First-principles data

NaPSe₃(100) surface (space group No. 2), 11.8 Å film
functional: PBEsol+D3(BJ)
E_vac − E_VBM: 5.50 eV

Pt2Se3Te (space group P21/m), sheet, 1 layer
functional: MS-B86bl
E_vac − E_VBM: 5.12 eV

MgCN₂(010) surface (space group No. 62), 4.9 Å film
functional: PBEsol
E_vac − E_VBM: 5.15 eV

Ca₂PbBr₆, neutral Br vacancy defect (next to 1 Ca and 2 Pb) in a sheet, 27-atom cell
functional: PBEsol
remark: doubtful
E_vac − E_VBM: 4.76 eV

MgCd₂S₃(100) surface (space group No. 36), 18.4 Å film
functional: rVV10
E_vac − E_VBM: 6.39 eV

Hg2Zn3S2Te3 (space group Imm2), (010) surface, 8.5 Å film
functional: AM05
E_vac − E_VBM: 4.75 eV

CdAt₂ (space group No. 166), sheet, 2 layers
functional: r2SCAN+rVV10
E_vac − E_VBM: 6.01 eV

NaCl-type SrS(110) surface, 4.2 Å film
functional: PBEsol
E_vac − E_VBM: 4.62 eV